ZrSnPtSe4S2 [Cm, monoclinic] | MS1 (remark: doubtful: it includes the strain energy of another functional's geometry) | formation enthalpy: -0.72 eV per atom
CaRuZn [C2/m, monoclinic], calcium-site lanthanum (La_Ca), 1/12 substitution | r²SCAN | lattice parameter along the a axis: 9.260 angstrom | lattice parameter b: 5.462 angstrom | unit cell dimension c: 5.176 angstrom | average distance from the impurity site to the 16 nearest atoms: 3.202 angstrom | atomic volume change ΔΩ/Ω0: 0.671 %
La3CuSiSe7 [P63] | r²SCAN | lattice parameter along the a axis: 10.77 angstrom | unit cell dimension c: 6.130 angstrom [measured: a = 10.61 Å (hexagonal)]
phi-AgIn2 [I4/mcm], Y substituting for In, 1 in 16 | r²SCAN | lattice parameter along the a axis: 6.865 angstrom | unit cell dimension c: 5.727 angstrom | average distance from the impurity site to the 15 nearest atoms: 3.405 angstrom | atomic volume change ΔΩ/Ω0: 0.007 %